Calculations on AlP:S (F-43m, [S] = 1.5×10²¹ cm⁻³, 6.25% of the P sublattice) (periodically doped with neutral impurities, r2SCAN cell parameters from before doping, excluding SOC) with LAK on r2SCAN geometries (remark: the same calculation in HSE06 missed its lab check) yield a rigid-band electron optical effective mass of the undoped host at equal carrier density of 0.484 m_e and an unscreened plasmon energy of the undoped host at matched electron density in the rigid-band approximation (RBA) of 2.08 eV.